When Cs$_2$PbZn$_2$Te$_4$ (cesium lead zinc telluride) (C2/m) is calculated with PBEsol, the mean radius of the first coordination shell around the tellurium site is 2.701 angstrom.
When Na2TeO3 (P321) is calculated with r2SCAN, the theoretical energy band gap is 3.49 eV.
We ran PET-OMat-S (machine-learned potential) on Hg3S2Se (R3m) (remark: without LO-TO splitting) and found that its highest Γ-point phonon frequency is 257 cm⁻¹.
When InMgBi intermetallic (F$\bar{4}$3m) (at 3 GPa) is calculated with r2SCAN, the lowest zone-center optical phonon frequency (negative if imaginary) is 102.6 cm⁻¹.